Q: What does r2SCAN+SOC give for Zr2InC (R3m)?
A: The energy of formation is -0.84 eV per atom.

Q: What does MACE-MPA-0 (machine-learned potential) give for BaLaNO (R3m) ((10-10) biaxial strain, ε = +0.5%)?
A: The volume is 20.1 Å³ per atom.